First-principles data

An O atom (bonded to 3 In; 3.35 Å from the defect) at interstitial H (charge +1; as a hydroxyl; nearest metals In at 2.6 Å, In at 2.6 Å, In at 2.9 Å, Ga at 3.1 Å and In at 3.1 Å) in low-density a-InGaZnO4 (ρ = 5.24 g/cm³) was studied in HSE06 on r2SCAN geometries (remark: such values missed their lab check; a learned potential made the glass), where its quadrupole coupling C_Q of ¹⁷O equals 6.10 MHz.